Simulation summary

compound & space group & case & functional & remark & magnetic moment [μB per atom] \\
\hline
MnMg4STe4 (1 0 0) & I-4 & 14.7 Å slab & hybrid DFT (HSE06) & - & 0.5 \\
Al4Pt2Ti (0001) & R-3m & 13.8 Å slab & MVS & - & 0.1 \\
Co2ZrP2 (1 0 0) & I4/mmm & 3.7 Å slab & DFT (LDA) & - & 0.0 \\
InRh2Fe (1 1 0) & Fm-3m & 4.4 Å slab & DFT-PBEsol & - & 1.0 \\
Ir8Fe3 (1 0 0) & C2/m & 8.1 Å slab & hybrid DFT (HSE06) & - & 1.1 \\
Ni4Pd & - & slab model of the (110) surface, ~9 Å slab cut parallel to {100} of the cubic parent structure, with Au occupying the outermost Pd sites & DFT (LDA) & - & 0.6 \\
ThCr2Si2-type Fe2TbGe2 (1 0 0) & - & 4.0 Å slab & hybrid DFT (HSE06) & - & 2.2 \\
CrInCs2I6 & Fm-3m & - & hybrid DFT (HSE06) & not the ground state & 0.3 \\
Mn2Zr3S8 & C2/m & - & DFT (r2SCAN) & - & 0.8 \\
CrKS2 (11-20) & P-3m1 & 5.4 Å slab & DFT (r2SCAN) & - & 0.6 \\
FeTaGe (11-20) & P6_3mc & 4.1 Å slab & hybrid DFT (HSE06) & - & 1.0 \\
Y2Fe2CSn2 (0 1 0) & C2/m & 10.1 Å slab & DFT-PBEsol & - & 0.2 \\
FeSeO4 (1 0 0) & Pmn2_1 & 11.9 Å slab & DFT-PBEsol & not the ground state & 0.7 \\
Cu7Pt4Co & P2/m & - & r2SCAN+rVV10 & - & 0.2 \\
OsRuBa6N6O & R3 & - & DFT (LDA) & - & 0.0 \\
CuNiCo4 (11-20) & P3m1 & 6.1 Å slab & hybrid DFT (HSE06) & doubtful: the run may have ended in a false, metastable or unconverged electronic or spin state & 1.4 \\
EuZnSbF & P4/nmm & (100) surface, 8.5 Å film & DFT (r2SCAN) & - & 1.7 \\
Rb2NiCl5 & I4mm & (100) surface, 7.0 Å film & hybrid DFT (HSE06) & - & 0.1 \\
LiSmTe2 & R-3m & - & DFT-PBEsol & - & 1.3 \\
InGa4Fe & I4/mcm & - & DFT-PBEsol & - & 0.2 \\
Pt5Rh2Fe2 (0 1 0) & Fmmm & 11.4 Å slab & DFT-PBEsol & - & 0.9 \\
CoIr2Ru (1 0 0) & I4/mmm & 7.5 Å slab & vdW-DF2 & doubtful: the cells may be in different spin or electronic states, so their differences needn't come from the stated change & 0.1 \\
RhMnZr2 (1 1 0) & P4/mmm & 9.0 Å slab & DFT-PBEsol & - & 0.3 \\
Ru2NpSi2 (1 0 0) & I4/mmm & 6.2 Å slab & DFT-PBEsol & - & 0.8 \\
InPdTb (10-10) & P-62m & 6.6 Å slab & DFT-PBEsol & - & 2.0 \\
Mn2AlSi & I4/mmm & (100) surface, 7.5 Å film & SOGGA & - & 1.4 \\
MoKCs2Br6 & Fm-3m & - & DFT (r2SCAN) & - & 0.3 \\
TiRb2F5 (1 0 0) & Immm & 10.0 Å slab & DFT (r2SCAN) & - & 0.1 \\
FeSrB (1 0 0) & P4/nmm & 3.7 Å slab & hybrid DFT (HSE06) & doubtful & 0.6 \\
Fe2Ti4As3 (0 1 0) & Amm2 & 11.1 Å slab & DFT-PBEsol & - & 0.4 \\
GdCu2In & Fm-3m & (110) surface, 4.6 Å film & DFT-PBEsol & - & 1.8 \\
Co5Rh2Ni & Cm & - & DFT (r2SCAN) & - & 1.4 \\